Calculated properties

At the DFT (r2SCAN) level, GeSi6C7 (Cmc21) shows a volume of 10.6 Å^3/atom.
At the DFT (r2SCAN) level, CsAgCu2S2 (C2/m) shows a ΔH$_f$ of -0.60 eV per atom.
At the DFT (r2SCAN) level, MgRhSi (Pnma) shows a net spin moment of 0.00 μB/atom.
At the r2SCAN with spin-orbit coupling level, TlAlO2 (R32) shows a spin splitting at the top of the valence band with the r2SCAN meta-GGA of 0.000 meV, a r2SCAN Rashba coefficient α$_R$ at the valence band maximum of 0.00 eV Å, a r2SCAN spin splitting at the conduction band minimum of 92 meV and a valley splitting energy at the top of the valence band with the r2SCAN meta-GGA of 0.000 meV.